Simulation summary

Ag3Sb [Pmmn] was studied in PBEsol, where its net magnetic moment equals 0.00 μB per atom.

InPd$_2$Sc$_2$ [Immm, orthorhombic] was studied in r2SCAN, where its net magnetic moment equals 0.00 μB per atom.

Li$_5$CSe$_2$ [C2/m, monoclinic] was studied in r2SCAN, where its net magnetic moment equals 0.00 μB per atom.

Within HSEsol, Al$_2$Se$_3$ [P1, triclinic] is found to have a net magnetic moment of 0.00 μB per atom.

YbLaO$_2$ [R$\bar{3}$m, rhombohedral] was studied in PBE, where its net magnetic moment equals 0.00 μB per atom.

Pd$_2$OCl$_2$ [I4$_1$/amd, tetragonal] was studied in PBE, where its net magnetic moment equals 0.00 μB per atom.

orthorhombic perovskite NbRbO$_3$ was studied in r2SCAN+rVV10, where its net magnetic moment equals 0.00 μB per atom.

Within r2SCAN+rVV10, BaSnCl6 [P63/m] is found to have a net magnetic moment of 0.00 μB per atom.

Within r2SCAN+U, VFeNa$_2$O$_4$ [P2/m, monoclinic] (remark: the magnetic order is undecided) is found to have a net magnetic moment of 0.00 μB per atom.

Ir$_{16}$Mn$_{10}$P$_3$ [Cmmm, orthorhombic] was studied in r2SCAN (remark: the magnetic order is undecided), where its net magnetic moment equals 0.00 μB per atom.

Within r2SCAN+rVV10, PdFr$_2$Br$_2$Cl$_2$ [I4/mmm, tetragonal] is found to have a net magnetic moment of 0.00 μB per atom.

CoCs$_2$O$_2$ [I4/mmm, tetragonal] was studied in r2SCAN+rVV10, where its net magnetic moment equals 0.00 μB per atom.

Within r2SCAN, InCe$_3$ [Pm$\bar{3}$m, cubic] is found to have a net magnetic moment of 1.19 μB per atom.

Pt$_5$BaSb$_3$ [Cmcm, orthorhombic] was studied in r2SCAN, where its net magnetic moment equals 0.00 μB per atom.

Within HSE06+D3, PdCu$_2$TlO$_4$ [I4/mmm, tetragonal] is found to have a net magnetic moment of 0.00 μB per atom.

Within PBEsol, Nb$_3$NaO$_8$ [C2/c, monoclinic] is found to have a net magnetic moment of 0.00 μB per atom.